Task: estimate the r2SCAN meta-GGA result for sodium manganese oxide (NaMnO2) (P-1, No. 2).
Answer: magnetic moment 0.0 μ_B/atom

Task: estimate the DFT (PBEsol) result for H8NC3Cl (P2_1/c, No. 14) (-1.2% uniaxial strain along [010]).
Answer: softest optical mode frequency at q = 0 (negative if unstable) 34.04 cm-1, relative permittivity ε_r (electronic contribution, averaged over directions) 2.576 and long-wavelength index of refraction (isotropic average) 1.605

Q: What does MACE-MPA-0 (machine-learned potential) give for iridium gold sulfide (IrAuS4) (P2/m, No. 10) (+2.25% biaxial strain in the (001) plane)?
A: The energy difference ΔE with respect to the unstrained lattice is 9.448 meV per atom and the mean biaxial stress (tension positive) is 3.338 GPa.

Q: What does vdW-DF give for cesium strontium fluoride (Cs2SrF4) (I4/mmm, No. 139)?
A: The cell volume per atom is 25 Å³/atom.

Task: estimate the PBEsol+DMFT result for 1T-Nb2CS2 (P-3m1).
Answer: maximum dynamically screened moment of a d shell in the paramagnetic state 0.000 Bohr magnetons, maximum instantaneous local moment of a d shell 1.661 Bohr magnetons and quasiparticle mass enhancement 1.046

Q: What does evGW0@PBEsol give for Ge2H12B2N2 (P21/c) (at 2 GPa)?
A: The computed minimum direct band gap is 5.807 eV.

Q: What does rev-vdW-DF2 give for Hf2STe3 (C2/m, No. 12) (+3% biaxial strain in the (100) plane, other dimensions held)?
A: The density of electronic states g(E) within roughly 0.4 eV on either side of the Fermi level is 0.231 states/eV per atom, the energy difference ΔE with respect to the unstrained lattice is 14.08 meV per atom and the mean biaxial stress (tension positive) is 2.505 GPa.

Task: estimate the PET-MAD-S 1.6 (machine-learned potential) result for yttrium scandium indium nitride (Y2ScInN4) (I-4m2, No. 119).
Answer: elastic stiffness coefficient c44 114.5 GPa, Poisson's ratio from the Hill-averaged bulk and shear moduli 0.234, polycrystalline longitudinal sound velocity 7.299 km/s, transverse acoustic velocity v_T in polycrystalline form 4.301 km/s and Debye temperature from elastic wave velocities 597.4 K

Task: estimate the DFT (PBEsol) result for YScZn6 intermetallic (P4/mmm, No. 123).
Answer: formation energy per atom -0.2 eV per atom

Q: What does B3PW91 give for rhodium bismuth selenide (RhBiSe) (P2_13, No. 198) (at 3 GPa)?
A: The computed minimum direct band gap is 1.667 eV and the 50th-percentile optical transition energy is 3.228 eV.

Q: What does HSE06+D3(BJ) give for InOBr (Pmmn)?
A: The cell volume per atom is 21 Å³/atom.

Q: What does MACE-MPA-0 (machine-learned potential) give for NiAuSn intermetallic (I4/mmm, No. 139)?
A: The elastic stiffness coefficient c44 is 13.21 GPa, the Poisson's ratio from the Hill-averaged bulk and shear moduli is 0.400, the polycrystalline longitudinal sound velocity is 3.194 km/s, the transverse acoustic velocity v_T in polycrystalline form is 1.306 km/s and the Debye temperature from elastic wave velocities is 168.6 K.

Task: estimate the r2SCAN meta-GGA result for Ca2Pt2Al intermetallic (Immm, No. 71).
Answer: unit cell dimension a 4.127 Å, unit cell dimension b 5.706 Å, unit-cell edge length c 9.038 Å, volumetric mass density 7.760 g/cc, nearest-neighbor distance averaged over all atoms 2.736 Å and shortest center-to-vertex distance in the Al coordination polyhedron 2.517 Å

Task: estimate the TM result for Heusler MnCo2Si (Fm-3m, No. 225) (-2.4% biaxial strain in the (001) plane).
Answer: density of electronic states g(E) within roughly 0.2 eV on either side of the Fermi level 0.305 states/eV per atom, ⟨v_F⟩ 5.073 10⁵ m/s, near-E_F spin polarization 100 %, maximum atom-resolved spin moment 2.941 Bohr magnetons, energy difference ΔE with respect to the unstrained lattice 14.44 meV per atom and mean biaxial stress (tension positive) -8.497 GPa
When unstrained MnCo2Si (Heusler, Fm-3m) is measured, the ordered moment is 3.57 μB (for Mn).

Q: What does HSE06 hybrid DFT give for rutile MgF2 (P42/mnm)?
A: The computed minimum direct band gap is 9.471 eV.
In experiments on it, the optical gap is 11.8 eV (single crystal).

Q: What does vdW-DF-cx give for C2H6O6 (P2_1/c, No. 14) (at 6 GPa)?
A: The harmonic mean of the directional hole effective masses is 1.504 m₀.

Task: estimate the r2SCAN meta-GGA result for BaTiS4 (C2/c) (+2% biaxial strain in the (100) plane, other dimensions held) (remark: doubtful).
Answer: electron effective mass m* 2.80 m₀

Q: What does DFT (PBEsol) give for platinum silicide (Pt3Si) (C2/m, No. 12) (-3% biaxial strain in the (100) plane, other dimensions held)?
A: The density of electronic states g(E) within roughly 0.2 eV on either side of the Fermi level is 0.211 states/eV per atom, the energy difference ΔE with respect to the unstrained lattice is 49.86 meV per atom and the mean biaxial stress (tension positive) is -19.85 GPa.

Task: estimate the HISS result for Nb2Cr2CN2 (Imm2, No. 44).
Answer: magnetic moment 0.6 μ_B/atom

Q: What does DFT (PBEsol) give for Hf4AlC2Se (P-6m2, No. 187)?
A: The cell volume per atom is 16 Å³/atom.

Q: What does optPBE-vdW give for calcium cobalt nickel silicide (CaCoNiSi2) (I-4m2, No. 119)?
A: The cell volume per atom is 15 Å³/atom.

Task: estimate the r2SCAN+rVV10 result for lithium cadmium iodide (LiCdI3) (C2/m, No. 12).
Answer: electron effective mass m* 0.36 m₀

Q: What does SevenNet-l3i5 (machine-learned potential) give for PbGeTeO6 (P-6c2, No. 188)?
A: The formation energy per atom is -1.3 eV per atom.

Task: estimate the HSEsol result for hexagonal WC (P-6m2) (-1.5% biaxial strain in the (11-20) plane).
Answer: density of electronic states g(E) within roughly 0.2 eV on either side of the Fermi level 0.097 states/eV per atom, energy difference ΔE with respect to the unstrained lattice 15.02 meV per atom and mean biaxial stress (tension positive) -15.96 GPa

Task: estimate the DFT-LDA result for indium scandium nitride (In3Sc2N5) (C2/m, No. 12) (+3% uniaxial strain along [001]).
Answer: electron effective mass m* 0.17 m₀

Task: estimate the MS-B86bl result for HfZn3AlGa2 intermetallic (C2/c, No. 15).
Answer: density of electronic states g(E) within roughly 0.4 eV on either side of the Fermi level 0.281 states/eV per atom

Q: What does r2SCAN+D3(BJ) give for vanadium tin sulfide (VSn2S6) (R-3, No. 148)?
A: The unit cell dimension a is 6.228 Å, the unit-cell edge length c is 17.16 Å, the volumetric mass density is 4.155 g/cc and the nearest-neighbor distance averaged over all atoms is 2.423 Å.

Task: estimate the EAM (force field) result for Co4Ni3 (I4/mmm).
Answer: cell volume per atom 11 Å³/atom

Task: estimate the r2SCAN meta-GGA result for BeCuGaSe3 (Cc) (+1% biaxial strain in the (001) plane).
Answer: cell volume per atom 20 Å³/atom

Task: estimate the DFT (PBEsol) result for titanium vanadium boride (TiVB2) (Amm2, No. 38).
Answer: density of electronic states g(E) within roughly 0.2 eV on either side of the Fermi level 0.467 states/eV per atom and ⟨v_F⟩ 3.678 10⁵ m/s

Task: estimate the DFT-LDA result for FeRh4AuGa2 intermetallic (P4/mmm, No. 123).
Answer: density of electronic states g(E) within roughly 0.2 eV on either side of the Fermi level 0.698 states/eV per atom, near-E_F spin polarization -24.79 % and maximum atom-resolved spin moment 3.113 Bohr magnetons

Task: estimate the PET-OMat-S (machine-learned potential) result for SnSi6C7 (Imm2, No. 44).
Answer: formation energy per atom -0.1 eV per atom